Simulation summary

| compound | space group | functional | remark | result | measured |
|---|---|---|---|---|---|
| B2 PdAl | Pm-3m, #221 | vdW-DF2 | - | volume 15.5 Å³ per atom | - |
| AsI3 | R-3, #148 | optB88-vdW | it relaxed far from the starting structure | energy of formation -0.19 eV per atom | formation enthalpy -58.2 kJ/mol (D0_5, trigonal, 298 K) |